| Compound | Space group | Method | Remark | Result |
|---|---|---|---|---|
| Ba₂ZrTiS₆ | R3̄m | HSE06 + spin-orbit coupling | - | undoped Seebeck coefficient with scattering by density of states (300 K) -924 μV/K |
| Ba₅Sb₃F | I4/mcm | r2SCAN + spin-orbit coupling | The undoped crystal's own electrons and holes change the coefficient by 10 μV/K or more up to 10¹⁸ per cm³ at 900 K, and the second set's often at heavier doping and lower temperature too. Those values hang on the gap, and on giving electrons and holes the same relaxation time. r2SCAN usually makes a gap too narrow. HSE06 gives these bands a gap of 0.95 eV | undoped Seebeck coefficient with scattering by density of states (600 K) -13 μV/K |
| MgTiIrGa | F4̄3m | HSE06 + spin-orbit coupling | - | undoped Seebeck coefficient with scattering by density of states (900 K) 691 μV/K |
| GaTiSbO₆ | P4₂nm | r2SCAN + spin-orbit coupling | - | undoped Seebeck coefficient with scattering by density of states (900 K) -282 μV/K |
| Pb₇SnTe₈ | Fm3̄m | r2SCAN + spin-orbit coupling | The undoped crystal's own electrons and holes change the coefficient by 10 μV/K or more up to 10¹⁹ per cm³ at 300 K, up to 10¹⁹ at 600 K and up to 10²⁰ at 900 K, and the second set's often at heavier doping and lower temperature too. Those values, of which some even have their sign reversed, hang on the overlap, and on giving electrons and holes the same relaxation time. r2SCAN can close a real gap. HSE06 gives these bands no gap | undoped Seebeck coefficient with scattering by density of states (300 K) -22 μV/K |
| SrCa2SbN | P4/mmm | HSE06 + spin-orbit coupling | - | undoped Seebeck coefficient with scattering by density of states (600 K) 75 μV/K; undoped Seebeck coefficient with scattering by density of states (900 K) 18 μV/K |
| BaCaMgSb₂ | Cmc2₁ | HSE06 + spin-orbit coupling | - | undoped Seebeck coefficient with scattering by density of states (300 K) 137 μV/K; undoped Seebeck coefficient with scattering by density of states (600 K) -1 μV/K; undoped Seebeck coefficient with scattering by density of states (900 K) -48 μV/K |
| C₆H₂KN₃O₇ | P2₁/m | r2SCAN + spin-orbit coupling | - | undoped Seebeck coefficient with scattering by density of states (900 K) 796 μV/K |
| TlSbP₂S₆ | P2₁ | r2SCAN + spin-orbit coupling | - | undoped Seebeck coefficient with scattering by density of states (900 K) -330 μV/K |
| SrAgAs | P6₃/mmc | HSE06 + spin-orbit coupling | - | undoped Seebeck coefficient with scattering by density of states (300 K) -501 μV/K; undoped Seebeck coefficient with scattering by density of states (600 K) -287 μV/K; undoped Seebeck coefficient with scattering by density of states (900 K) -202 μV/K |
| Ba2GeAs2 | P21/c | r2SCAN + spin-orbit coupling | The undoped crystal's own electrons and holes change the coefficient by 10 μV/K or more up to 10¹⁸ per cm³ at 600 K and up to 10¹⁹ at 900 K, and the second set's often at heavier doping and lower temperature too. Those values, of which some even have their sign reversed, hang on the gap, and on giving electrons and holes the same relaxation time. r2SCAN usually makes a gap too narrow. HSE06 gives these bands a gap of 0.91 eV | undoped Seebeck coefficient with scattering by density of states (300 K) 336 μV/K |
| Ba4BiSbO | I4mm | HSE06 + spin-orbit coupling | - | undoped Seebeck coefficient with scattering by density of states (300 K) -221 μV/K |
| RbBa4Sb3O | I4/mcm | r2SCAN + spin-orbit coupling | The undoped crystal's own electrons and holes change the coefficient by 10 μV/K or more up to 10¹⁸ per cm³ at 900 K, and the second set's often at heavier doping and lower temperature too. Those values hang on the gap, and on giving electrons and holes the same relaxation time. r2SCAN usually makes a gap too narrow. HSE06 gives these bands a gap of 1.51 eV | undoped Seebeck coefficient with scattering by density of states (600 K) 92 μV/K |
| BaPd(SeO₃)₂ | C2/c | r2SCAN + spin-orbit coupling | - | undoped Seebeck coefficient with scattering by density of states (900 K) 300 μV/K |
| HoRh₃C | Pm3̄m | HSE | - | undoped Seebeck coefficient with scattering by density of states (600 K) 32 μV/K |
| Sb₄S₃ | R3̄m | HSE06 + spin-orbit coupling | - | undoped Seebeck coefficient with scattering by density of states (900 K) 1 μV/K |
| CaPtGe₂ | Immm | r2SCAN + spin-orbit coupling | The undoped crystal's own electrons and holes change the coefficient by 10 μV/K or more up to 10²¹ per cm³ at 300 K, up to 10²¹ at 600 K and up to 10²¹ at 900 K, and the second set's often at heavier doping and lower temperature too. Those values, of which some even have their sign reversed, hang on the overlap, and on giving electrons and holes the same relaxation time. HSE06 gives these bands no gap | undoped Seebeck coefficient with scattering by density of states (300 K) -9 μV/K; undoped Seebeck coefficient with scattering by density of states (900 K) -7 μV/K |
| cuprous oxide (Cu₂O) | P2₁/m | HSE06 + spin-orbit coupling | - | undoped Seebeck coefficient with scattering by density of states (300 K) -614 μV/K; undoped Seebeck coefficient with scattering by density of states (600 K) -339 μV/K; undoped Seebeck coefficient with scattering by density of states (900 K) -247 μV/K |
| BaCa₂Te₃ | P3̄m1 | r2SCAN + spin-orbit coupling | - | undoped Seebeck coefficient with scattering by density of states (900 K) -26 μV/K |
| Rb₂As₃ | Fmmm | HSE06 + spin-orbit coupling | - | undoped Seebeck coefficient with scattering by density of states (600 K) 734 μV/K; undoped Seebeck coefficient with scattering by density of states (900 K) 502 μV/K |
| Ba₂CdUO₆ | Fm3̄m | r2SCAN + spin-orbit coupling | The undoped crystal's own electrons and holes change the coefficient by 10 μV/K or more up to 10¹⁹ per cm³ at 900 K, and the second set's often at heavier doping and lower temperature too. Those values, of which some even have their sign reversed, hang on the gap, and on giving electrons and holes the same relaxation time. r2SCAN usually makes a gap too narrow. HSE06 gives these bands a gap of 3.32 eV; The electrons are so heavy that they may hop rather than move in bands, which the calculation assumes | undoped Seebeck coefficient with scattering by density of states (900 K) 992 μV/K |
| cadmium diphosphide (CdP₂) | Pna2₁ | HSE06 + spin-orbit coupling | - | undoped Seebeck coefficient with scattering by density of states (900 K) -338 μV/K |
| Cu₂InGaSe₄ | I4̄2m | HSE06 + spin-orbit coupling | - | undoped Seebeck coefficient with scattering by density of states (600 K) -654 μV/K; undoped Seebeck coefficient with scattering by density of states (900 K) -427 μV/K |
| CaRhIn4 | Pmma | r2SCAN + spin-orbit coupling | The undoped crystal's own electrons and holes change the coefficient by 10 μV/K or more up to 10²⁰ per cm³ at 300 K, up to 10²¹ at 600 K and up to 10²¹ at 900 K, and the second set's often at heavier doping and lower temperature too. Those values hang on the overlap, and on giving electrons and holes the same relaxation time. HSE06 gives these bands no gap | undoped Seebeck coefficient with scattering by density of states (300 K) -8 μV/K; undoped Seebeck coefficient with scattering by density of states (600 K) -15 μV/K |
| Cu3VTe3S | R3m | HSE06 + spin-orbit coupling | - | undoped Seebeck coefficient with scattering by density of states (600 K) 813 μV/K; undoped Seebeck coefficient with scattering by density of states (900 K) 530 μV/K |
| BaSr₃Bi₂O | I4mm | HSE06 + spin-orbit coupling | - | undoped Seebeck coefficient with scattering by density of states (300 K) -368 μV/K |
| half-Heusler VRuSb | - | HSE06 + spin-orbit coupling | - | undoped Seebeck coefficient with scattering by density of states (600 K) 190 μV/K; undoped Seebeck coefficient with scattering by density of states (900 K) 168 μV/K |
| lead sesquioxide (Pb₂O₃) | Cmcm | r2SCAN + spin-orbit coupling | The undoped crystal's own electrons and holes change the coefficient by 10 μV/K or more up to 10¹⁸ per cm³ at 900 K, and the second set's often at heavier doping and lower temperature too. Those values hang on the gap, and on giving electrons and holes the same relaxation time. r2SCAN usually makes a gap too narrow. HSE06 gives these bands a gap of 1.86 eV | undoped Seebeck coefficient with scattering by density of states (600 K) -1051 μV/K |
| GaAlSbAs | R3m | HSE06 + spin-orbit coupling | - | undoped Seebeck coefficient with scattering by density of states (300 K) -78 μV/K; undoped Seebeck coefficient with scattering by density of states (600 K) -74 μV/K; undoped Seebeck coefficient with scattering by density of states (900 K) -72 μV/K |
| Ga₅As₃S₃ | Pmm2 | r2SCAN + spin-orbit coupling | - | undoped Seebeck coefficient with scattering by density of states (600 K) -883 μV/K |
| iridium disulfide (IrS₂) | Pnma | r2SCAN + spin-orbit coupling | The undoped crystal's own electrons and holes change the coefficient by 10 μV/K or more up to 10¹⁸ per cm³ at 600 K and up to 10²⁰ at 900 K, and the second set's often at heavier doping and lower temperature too. Those values hang on the gap, and on giving electrons and holes the same relaxation time. r2SCAN usually makes a gap too narrow. HSE06 gives these bands a gap of 1.11 eV | undoped Seebeck coefficient with scattering by density of states (300 K) -304 μV/K; undoped Seebeck coefficient with scattering by density of states (600 K) -15 μV/K; undoped Seebeck coefficient with scattering by density of states (900 K) 81 μV/K |
| monoclinic silicon arsenide | - | r2SCAN + spin-orbit coupling | The undoped crystal's own electrons and holes change the coefficient by 10 μV/K or more up to 10¹⁸ per cm³ at 900 K, and the second set's often at heavier doping and lower temperature too. Those values hang on the gap, and on giving electrons and holes the same relaxation time. r2SCAN usually makes a gap too narrow. HSE06 gives these bands a gap of 1.52 eV | undoped Seebeck coefficient with scattering by density of states (900 K) 16 μV/K |